Calculations on ordered PtGe₀.₅Si₀.₅ (space group P2₁/m) with r2SCAN meta-GGA yield a ρ_calc of 12.92 g cm⁻³, a formation energy with respect to competing phases of 9 meV/atom, a crystal binding energy relative to isolated atoms of 5.56 eV per atom and a DOS(EF) of 0.23 per eV per atom.

With r2SCAN meta-GGA, we obtain for the (111̄) face of Ti₆Ru₆OsAl (space group C2/m) a surface formation energy of 3.12 J/m^2.

Calculations on Ba₃HgSnSe₂S₂F₄ (space group C222₁) with r2SCAN meta-GGA yield a bulk modulus of 31 GPa.

With HSE06, as a correction to r2SCAN, we obtain for the (011̄) face of NaBaAl₃N₄ (space group P1̄) (remark: about 1.2 eV more on a face of like energy) a HSE06 electron affinity of -0.98 eV and an IP (HSE06, most stable facet) of 2.88 eV.

With r2SCAN meta-GGA, we obtain for a neutral v_Al center in ordered AlAs₀.₀₆₂₅P₀.₉₃₇₅ (space group P2/m) a change in total cell magnetization due to one vacancy of 0.99 μB.

With HSE06 hybrid DFT, we obtain for In₁₅Sn₁₆SbO₅₆ (space group R3̄m) a calculated electronic band gap of 1.66 eV.

With r2SCAN meta-GGA, we obtain for Li4BeO3 (space group P-1) a formation energy from the elements of -2.23 eV per atom.

With r2SCAN meta-GGA, we obtain for Ti₆ON₂ (space group P3̄1m) a net magnetization of 0.00 μB per atom.

As measured, Nb2O5 (C2/c) has a density of 5.29 g/cm³ (B, X-ray). As measured, Nb2O5 (phase not stated) has a cohesive energy of 6.85 eV per atom (atomization enthalpy at 298 K, from measured heats, thermochemical cycle). Calculations on ζ-niobium pentoxide with r2SCAN+rVV10 yield a ρ_calc of 5.30 g cm⁻³, a formation energy with respect to competing phases of -96 meV/atom and a crystal binding energy relative to isolated atoms of 6.90 eV per atom.

With HSE06 hybrid DFT, we obtain for KNb₃Mo₂O₁₄ (space group R3̄m) a mean atomic volume of 17.3 Å³/atom.

With r2SCAN meta-GGA, we obtain for Ni₈Cu₃ZnGa₂Ge₅ (space group P1) (remark: +0.27 eV and +0.06 eV on other faces) a CH₃ adsorption energy using the regularized-restored SCAN (r²SCAN) functional of 0.02 eV.

With r2SCAN+D4, we obtain for the (001) face of Ti₂Nb₄N₃Cl₄F₂ (space group C2/m) a surface formation energy of 0.09 J/m^2.

Calculations on GeSi₈C₉ (space group P31m) with r2SCAN+rVV10 yield a shear modulus of elasticity of 197 GPa and a modulus of elasticity in tension of 457 GPa.

With GGA-PBEsol, we obtain for ytterbium trialuminide (space group Pm3̄m) a net magnetization of 0.00 μB per atom.

With r2SCAN+rVV10, we obtain for Pt2Ga2Al (space group P-4c2) a ρ_calc of 11.57 g cm⁻³, a formation energy with respect to competing phases of 169 meV/atom, a crystal binding energy relative to isolated atoms of 5.05 eV per atom and a DOS(EF) of 0.33 per eV per atom.

With r2SCAN meta-GGA, we obtain for Ta3Mo (space group Fm-3m) a net magnetization of 0.00 μB per atom.